| crystal | symmetry | case | theory | remark | axial ¹⁸³W hyperfine coupling b (A∥ = a + 2b) [MHz] |
|---|---|---|---|---|---|
| monoclinic HfO2 | P21/c | W on Hf's site next to Y on Hf's site, charge 0, spin 1/2, about C1 symmetry, nucleus: W with 7 O at 1.92 to 2.22 Å, part of the defect and with the most spin | DD-PBE0 on HSE06 geometries | transition-metal guests' couplings missed their lab check; the orbital term is left out, and may be large; the isotropic part lacks core polarization | 37.2 |